Simulation summary

## Sr5Ga2 in C2/c, (001) surface, 12.1 Å film
DFT (r2SCAN) results
surface energy: 0.6 J/m²

## B2 Fe2 La3 N3 in I4/mmm, No. 139, (100) surface, 7.3-Å-thick slab
DFT (r2SCAN) results
surface energy: 1.5 J/m²

## V1 W2 in I4/mmm, No. 139, (001) surface, 4.6-Å-thick slab
hybrid DFT (HSE06) results
remark: doubtful: it includes the strain energy of another functional's geometry
surface energy: 4.4 J/m²

## Ge1 Hg1 Te4 Tl2 in I-42m, No. 121, (100) surface, 8.3-Å-thick slab
DFT (r2SCAN) results
surface energy: 0.2 J/m²

## Ir2 Sn1 U2 in P4/mbm, No. 127, (100) surface, 7.6-Å-thick slab
rVV10 results
surface energy: 1.8 J/m²

## Co1 Ir2 Ru2 in R3m, No. 160, (11-20) surface, 8.0-Å-thick slab
DFT (PBEsol) results
surface energy: 3.2 J/m²

## Pb7 Se6 Te1 in C2/m, No. 12, (001) surface, 9.6-Å-thick slab
PET-OMAD-S (machine-learned potential) results
surface energy: 0.3 J/m²

## Ga3 Ge2 Ru1 Y3 in P-62m, No. 189, (10-10) surface, 17.9-Å-thick slab
MS-PBEl results
remark: doubtful: it includes the strain energy of another functional's geometry
surface energy: 1.2 J/m²

## Co1 Fe1 Zn1 in I4mm, No. 107, (110) surface, 10.1-Å-thick slab
DFT (PBEsol) results
surface energy: 2.0 J/m²

## NiZrGeAs in P4/nmm, (100) surface, 7.4 Å film
DFT (PBEsol) results
surface energy: 1.7 J/m²

## VFePtPd in I-4m2, (100) surface, 7.5 Å film
DFT (PBEsol) results
remark: doubtful
surface energy: 2.5 J/m²

## ZrTaCSn in P-3m1, (11-20) surface, 8.2 Å film
PET-OMAD-S (machine-learned potential) results
surface energy: 2.1 J/m²